First-principles data

Task: estimate the r2SCAN with a full core hole result for an O atom (neighbours Ga at 1.92 Å (which has 5 O), Zn at 1.97 Å (3 O), In at 2.30 Å (5 O), In at 2.37 Å (6 O); 3.67 Å from the defect) at an O vacancy (charge +2; the missing O was bonded to 1 In, 1 Ga and 1 Zn; nearest metals Zn at 2.3 Å, Zn at 2.8 Å, Ga at 3.0 Å, Ga at 3.0 Å and In at 3.2 Å) in amorphous InGaZnO4 quenched at 3 K/ps (remark: such values missed their lab check; a learned potential made the glass).
Answer: oxygen K-edge absorption threshold shift ΔE relative to the same atom in the absence of the defect 0.21 eV and ΔE_centroid (O K-edge XAS, relative to the same atom without the defect) -0.13 eV

Task: estimate the LAK with a full core hole on r2SCAN geometries result for an O atom (neighbours Zn at 1.91 Å (which has 4 O), In at 2.09 Å (5 O), In at 2.16 Å (6 O), Ga at 2.31 Å (4 O); 2.34 Å from the defect) at an O vacancy (charge 0; the missing O was bonded to 1 In, 1 Ga and 2 Zn; nearest metals In at 1.5 Å, Ga at 1.8 Å, Zn at 1.8 Å, Zn at 2.8 Å and Ga at 3.7 Å) in amorphous In-Ga-Zn oxide (In:Ga:Zn = 2:1:1) (remark: such values missed their lab check; a learned potential made the glass).
Answer: oxygen K-edge absorption threshold shift ΔE relative to the same atom in the absence of the defect -0.50 eV and ΔE_centroid (O K-edge XAS, relative to the same atom without the defect) -0.37 eV